{"compound": "bare NiSi(010), in the setting Pnma, whose b is the shortest axis", "system": "surface Ni atom (bonded to 4 Si, and to Al of the adsorbate; 0.1 Å below the adsorbate-free surface's top heavy atom) beside reacted AlMe2(OiPr) (split into C4H10AlO (on Ni and Si) and CH3 (on Si)), coverage 0.44 per nm²", "method": "RPBE ΔSCF on r²SCAN+rVV10 geometries", "remark": "its lab check passed, but had no case like this; the thin slab distorts; the surface is metastable, as it has a lower form; other products may be lower", "binding energy offset of the nickel 2p3/2 photoemission peak from the substrate's own peak [eV]": -0.45}